| crystal | space group | functional | remark | energy of mixing from CdZnO2 and MgZnO2 in the P-4m2 structure [meV/atom] |
|---|---|---|---|---|
| monoclinic magnesium cadmium zinc oxide (MgCd2Zn3O6) | C2, no. 5 | AM05 | doubtful: it includes the strain energy of another functional's geometry | 4.887 |